Computed values

| crystal | symmetry | case | theory | remark | activation energy for migration in the (001) plane neglecting zero-point energy [eV] | activation energy for migration in the (001) plane including r2SCAN zero-point energy [eV] |
|---|---|---|---|---|---|---|
| Ta2N | No. 162 | diffusion of interstitial He | PBEsol on rescaled r2SCAN geometries | not checked against measurements; reaching this path from the most stable site may cost more | 0.25 | 0.22 |